Computed values

[HSE06 hybrid DFT] diamond cubic silicon in Fd-3m, No. 227, Ga_Si–Zn_Si, charge 0, spin 1/2, about Cs symmetry, nucleus: Si with 4 Si at 2.35 to 2.36 Å, 3.8 Å from the atom with the most spin, mean of 2 alike (remark: probably depends on the cell's size; the isotropic part lacks core polarization): isotropic ²⁹Si hyperfine coupling a = -6.45 MHz, axial ²⁹Si hyperfine coupling b (A∥ = a + 2b) = -3.99 MHz